zinc-blende GaAs (F-43m), Ga on As's site next to Zn on Ga's site, charge 0, spin 1/2, about Cs symmetry, nucleus: As with 4 Ga at 2.45 to 2.46 Å, 4.02 Å from the atom with the most spin, mean of 2 alike | r2SCAN on HSE06 geometries (remark: probably depends on the cell's size; the sign means little, as η is near 1) | quadrupole coupling eQVzz/h of ⁷⁵As 16.8 MHz